{"compound": "oxidation of the Si–H bond in the silicon cluster model Si(SiH₃)₂(OH)–H by HO₂⁻ in aqueous solution", "system": "multistep oxidation in 1 M etchant with 3 extra explicit solvent waters", "method": "ωB97M-V/SMD//B3LYP-D4", "remark": "this method missed its lab check", "electronic energy of the reactant complex relative to the separated reactants [kJ/mol]": -68.5, "electronic energy of the first transition state relative to the separated reactants (Si-O forms) [kJ/mol]": -49.6, "electronic energy of the intermediate relative to the separated reactants (adduct) [kJ/mol]": -65.7, "electronic energy of the second transition state relative to the separated reactants (H-O forms, Si-H breaks, O-O breaks and H transfer) [kJ/mol]": -7.6, "electronic energy of the product complex relative to the separated reactants [kJ/mol]": -504.3}
{"compound": "gas-phase dissociative ionization e⁻ + AlMe3(NH3) → AlMe3 + NH3⁺ + 2 e⁻", "method": "r2SCAN-D4//ωB97X-D3(BJ)", "remark": "not checked against measurements", "thermochemical threshold energy at 0 K [eV]": 10.94}
{"compound": "monoclinic As2Se3", "space_group": "P21/c", "system": "F on Se's site, on the 4e site with 2 As neighbours at a mean 2.41 Å", "method": "DD-RSH-CAM", "remark": "this method missed its lab check", "highest stable charge [e]": 1, "lowest stable charge [e]": -1}
{"compound": "a-HfO₂ with an OH site density of 6.7 sites/nm²", "system": "reaction Hf(NMe2)4 → HfC8H24N4(H)* (in which the surface's O-H bond parts, with what it took from the surface in brackets; Hf(NMe2)4 = tetrakis(dimethylamido)hafnium) at a full inhibitor layer of benzenethiol (bound by PhSH + OH* → C6H5S* + H2O; 4.2 per nm²), cell footprint 1.19 nm², gas pressure set to 10 Pa", "method": "transition-state theory on optB88-vdW//r2SCAN+rVV10", "remark": "not checked against measurements; a product has no bond to the surface, and might desorb; an unconfirmed saddle; one patch of a glass that a learned potential made; other bonds change too; with estimated vibrations", "log10 of the reverse rate constant in s⁻¹ (250 °C)": -1.8}
{"compound": "otherwise clean GaAs(001)-c(4×4)α", "system": "reaction PH3(g) + CH3* → PH2* + CH4(g) (exchange with a surface group; the molecule's H atom bonds to the surface group's C atom, and the rest of the molecule stays on the surface) at a surface Ga atom, a neighbouring As bears H, the dimer is the middle one of its block, 1.28 nm² cell", "method": "transition-state theory on r2SCAN+rVV10", "remark": "not checked against measurements", "log10 of the rate of crossing the barrier in s⁻¹ (from the gas at 1 Torr, per free site, 400 °C)": -4.1, "log10 of the rate of crossing the barrier in s⁻¹ (from the gas at 1 Torr, per free site, 550 °C)": -2.9, "log10 of the rate of crossing the barrier in s⁻¹ (from the gas at 1 Torr, per free site, 700 °C)": -2.0, "log10 of the rate constant of crossing the barrier in s⁻¹ (from the adsorbed state, 400 °C)": 1.4, "log10 of the rate constant of crossing the barrier in s⁻¹ (from the adsorbed state, 550 °C)": 3.4, "log10 of the rate constant of crossing the barrier in s⁻¹ (from the adsorbed state, 700 °C)": 4.8}
{"compound": "reaction YFCl₂⁺(g) → YFCl⁺(g) + Cl(g)", "method": "ωB97M-V//ωB97X-D3(BJ)", "remark": "not checked against measurements", "dissociation energy at 0 K [eV]": 1.31}
{"compound": "dissociation of adsorbed C₂H₅ into adsorbed CH₃CH and H on the Si/Ti-terminated Ti₅Si₃(0001) surface", "method": "harmonic transition-state theory on rev-vdW-DF2", "remark": "this method missed its lab check on barriers; the program warned about an electronic state; the barrier may be too low, as DFT didn't follow the whole path", "log10 of the forward rate constant in s⁻¹ (200 °C)": 4.3, "log10 of the forward rate constant in s⁻¹ (300 °C)": 5.9, "log10 of the forward rate constant in s⁻¹ (400 °C)": 7.0, "log10 of the backward rate constant in s⁻¹ (300 °C, per site at unit coverages)": -1.7}
{"compound": "(101)-oriented α-cristobalite SiO₂ with a single-silanol surface concentration of 4.9 × 10¹⁴ cm⁻²", "system": "C atom (in C6H14NSi; bonded to 3 H and Si; one of 2 alike) of the adsorbed product of the step O-H* + SiMe3(NC4H8) → O-SiMe2(NC4H8)* + CH4, surface concentration Γ = 0.61 nm⁻²", "method": "HSE06 ΔSCF on r2SCAN+rVV10 geometries", "remark": "its lab check passed, but had no case like this; the product may have lower forms", "core-level C 1s binding energy (from the vacuum level of the adsorbate-free surface, calibrated to one measured line) [eV]": 289.95}
{"compound": "thermal ALD of CoSi with Co(iPr-dad)2 precursor followed by Si₃H₈ co-reactant on CoSi(100) (Co/Si termination)", "system": "doses: 10 Pa for 2 s then 100 Pa for 10 s, with 5 s purges, iPr-dad: 1,4-diisopropyl-1,4-diazabutadiene", "method": "a mean-field microkinetic model on optB88-vdW//rev-vdW-DF2 (worse than guessing on published processes)", "remark": "this model missed its lab check; growth from the precursor alone may be false; the model has no sink for the precursor's carbon, so any that stays limits growth; no growth of CoSi, with solid SiC favoured; that may be false, as this functional puts deposition too far uphill", "net Co growth per cycle (300 °C) [atoms/nm²]": 0.00, "net Si growth per cycle (300 °C) [atoms/nm²]": 0.0095, "net Co growth per cycle (400 °C) [atoms/nm²]": 0.047, "net Si growth per cycle (400 °C) [atoms/nm²]": 0.093}
{"compound": "a-InGaO (In:Ga = 1:5)", "system": "Ga atom (neighbours O at 1.85, 1.90, 1.91, 1.98 and 2.13 Å; nearest metal Ga at 2.91 Å; 5.05 Å from the defect) at an O vacancy holding one H (charge 0; as H on metal; the missing O was bonded to 1 In and 3 Ga; nearest metals Ga at 1.9 Å, Ga at 2.1 Å, In at 2.3 Å, Ga at 2.3 Å and In at 3.5 Å)", "method": "HSE06 on r2SCAN geometries", "remark": "not checked against measurements; a learned potential made the glass; it may ionize in a larger cell; this method's Ga and In couplings were 30 to 70% too small in two measured radicals; the isotropic part lacks core polarization; this form is never the stable one in HSE06", "isotropic ⁶⁹Ga hyperfine coupling [MHz]": 124, "principal ⁶⁹Ga hyperfine value (smallest in size) [MHz]": 119, "principal ⁶⁹Ga hyperfine value (middle in size) [MHz]": 119, "principal ⁶⁹Ga hyperfine value (largest in size) [MHz]": 132}
{"compound": "H interstitial in low-density amorphous InGaZnO₄ (5.53 g/cm³)", "system": "sample-averaged value", "method": "HISS", "remark": "a learned potential made the glass; not checked against measurements; some of its traps are shallow in r2SCAN, and may ionise in a larger cell", "transition level below conduction band (+1/-1, between each charge's most stable site) [eV]": -0.15}
{"compound": "a-Al₂O₃ with an OH site density of 7.2 sites/nm²", "system": "reaction [C6H13S]* + MoCl5 → Cl* + [C6H13S]MoCl4 at a full inhibitor layer of hexanethiol (bound by HexSH + OH* → C6H13S* + H2O; 4.5 per nm²), less one molecule per cell,, cell footprint 1.11 nm², gas pressure set to 10 Pa", "method": "transition-state theory on optB88-vdW//r2SCAN+rVV10", "remark": "not checked against measurements; a higher saddle may lie on the way; from a constrained structure, not a true saddle; in the adsorbed product the ligand only bridges to the surface; one patch of a glass that a learned potential made; the products lie above the transition state; the slab has a lower form; the top may be a constrained point on the way into the layer; with estimated vibrations", "log10 of the reverse rate constant in s⁻¹ (400 °C)": 6.8}
{"compound": "F-43m InAs containing 6.6×10²⁰ cm⁻³ of Be_In defects (3.7% of In sites)", "system": "neutral dopants in a periodic supercell, lattice constants fixed at the undoped r2SCAN+rVV10 values, without SOC", "method": "TASK on r2SCAN geometries", "remark": "the same calculation in HSE06 missed its lab check", "rise of the absorption edge (undoped host with as many holes in rigid bands) [eV]": 0.403, "optical effective mass (undoped host with as many holes in rigid bands) [m_e]": 0.464, "unscreened plasma energy (undoped host with as many holes in rigid bands) [eV]": 1.40}
{"compound": "iodine adatom at the silicon-terminated (112) face of tetragonal WSi₂", "method": "detailed balance with unit sticking on optB88-vdW//rev-vdW-DF2", "remark": "the same calculation in rev-vdW-DF2 missed its lab check on binding energies", "log10 of the desorption rate constant in s⁻¹ (200 °C)": -15.0, "log10 of the desorption rate constant in s⁻¹ (300 °C)": -9.9, "log10 of the desorption rate constant in s⁻¹ (400 °C)": -6.4}
{"compound": "MoO₂Br₂ + Al → MoO₂Br + AlBr reaction with all species adsorbed on Mo(111)", "method": "RPBE//rev-vdW-DF2", "activation barrier from the separately adsorbed reactants [eV]": 0.75}
{"compound": "Sc-doped wurtzite Zn₀.₆₇Mg₀.₃₃O with Sc on 4.17% of cation sites and charge-compensating vacancies on 2.08% of cation sites", "system": "cell and ions relaxed to zero stress, one Zn₂₉Mg₁₆Sc₂O₄₈ SQS cell, single ferroelectric domain", "method": "r2SCAN", "remark": "not checked against measurements; functionals disagree widely", "piezoelectric constant e33 [C/m²]": 1.93}